Compound	Case	Theory	Remark	Ea from an Arrhenius fit of the defect diffusivity over 100–400 °C, charge state +2 [eV]
vacant O site in amorphous In–Ga–Zn oxide (In:Ga:Zn = 2:1:2)	average of all samples	DD-PBE0 + transition-state theory with r2SCAN prefactors	a learned potential made the glass; not checked against measurements	1.41